HSE06 run on a C vacancy near the interface of SiO2 on the polar faces of 4H-SiC (model 3), 1.2 Å into the 4H-SiC from interface 1, the Si face, (0001), of 4H-SiC against SiO2, at a site bonded to 4 Si (remark: one site in one model) finished: net spin magnetic moment in charge state -1 = 1 μB, shortest distance between Si atoms on opposite sides of the vacancy, charge state -1 = 2.55 Å, maximum Hirshfeld spin moment on a single atom (Si), charge state -1 = 0.27 μB
HSE06 run on near-interface As dangling bond with one As, one Ga and one In neighbour and Se substituted on the As site, for Al2O3 on As-terminated In0.5Ga0.5As(001), in the In0.5Ga0.5As layer, 1.3 Å from its lower arsenic-terminated (001) boundary with Al2O3 (interface 2) (remark: one site in one model) finished: net spin magnetic moment in charge state -2 = 0.00 μB, nearest-neighbor distance of the Se atom, to Ga, charge state -2 = 2.388 Å, IAO atomic charge of Se for the defect in charge state -2 = -0.33 e